ThSb$_2$ in No. 129, (100) slab, 10.9 Å film
functional: PET-MAD-S 1.6 (machine-learned potential)
surface energy σ: 1.15 J/m2

Ga2NAs in R3m, (11-20) surface, 5.5 Å film
functional: PBE+D3
surface energy σ: 0.61 J/m2

TiTaSi$_4$ in No. 22, (110) slab, 8.3 Å film
functional: r2SCAN
remark: doubtful: it includes the strain energy of another functional's geometry
surface energy σ: 2.57 J/m2

Zn2SeTe in P3m1, (11-20) surface, 6.2 Å film
functional: PET-MAD-S 1.6+D3(BJ) (machine-learned potential)
surface energy σ: 0.47 J/m2

rock-salt NaF, (001) slab, 9.0 Å film
functional: r²SCAN+D3(BJ)
remark: doubtful: it includes the strain energy of another functional's geometry
surface energy σ: 0.53 J/m2

orthorhombic Cu$_2$GeSe$_3$, (100) slab, 8.1 Å film
functional: PBE
surface energy σ: 0.26 J/m2

L12 Fe$_3$Ni, (111) slab, 4.1 Å film
functional: EAM (force field)
surface energy σ: 1.40 J/m2

WMoSi$_4$ in No. 65, (010) slab, 15.7 Å film
functional: PBEsol
remark: doubtful: it includes the strain energy of another functional's geometry
surface energy σ: 2.79 J/m2